| Formula | Space group | Functional | Remark | Heat of formation [eV atom⁻¹] |
|---|---|---|---|---|
| Ni7Ge2Si2 | P3m1 | vdW-DF-C09 | doubtful: it includes the strain energy of another functional's geometry | -0.3 |
| CoN | P63mc | MACE-MPA-0 (machine-learned potential) | - | 0.1 |
| WCr2PtC | P4/mmm | HSE06 | - | 0.0 |
| Mo2RhCo | P4/mmm | r2SCAN | - | 0.0 |
| V5Al4 | I4/mmm | LDA | doubtful: it includes the strain energy of another functional's geometry | -0.1 |
| Al2Ti2O7 | C2/m | LDA | doubtful: it includes the strain energy of another functional's geometry | -3.3 |
| Os2B3 | P6_3/mmc | MS-B86bl | - | -0.2 |
| Mg2HfSbO6 | R3 | SevenNet-0 (machine-learned potential) | - | -2.5 |
| Ga3AlSb4 | Cm | SevenNet-0+D3(BJ) (machine-learned potential) | - | -0.1 |
| CuScSeTe | R3m | r2SCAN | - | -0.9 |
| BaTiP2 | R-3m | RPA@r²SCAN | - | -1.0 |
| ordered TiTa0.5Nb0.5NiGe5 | I4/mmm | optB86b-vdW | doubtful: it includes the strain energy of another functional's geometry | -0.1 |